Calculated properties

According to r2SCAN ΔSCF on r2SCAN+rVV10 geometries, a Xe atom (bonded to 2 F) of intact adsorbed XeF2 on clean m-HfO2(001) (surface coverage 0.95 nm⁻²) (remark: not checked against measurements; the surface is metastable, as it has a lower form; at best metastable, as a reacted form is lower) has an initial-state component of the Xe 3d5/2 binding energy shift with respect to Xe coordinated by 2 F atoms in gaseous XeF2 of 0.79 eV.